Computed values

Calculations on a Fe substitutional on Ga in monoclinic gallium oxide (octahedral Ga site, charge +2, 3 unpaired electrons) with r2SCAN yield an off-centre shift of iron relative to the lattice site of 0.02 Å.
Calculations on Fe on In's site in zinc-blende InP (F-43m) (charge -1, 4 unpaired electrons) with r2SCAN yield an off-centre shift of iron relative to the lattice site of 0.00 Å.
With r2SCAN, we obtain for a Fe substitutional on In in bixbyite indium oxide (Ia-3) (S6 In site, q = 0, 5 unpaired spins) an off-centre shift of iron relative to the lattice site of 0.00 Å.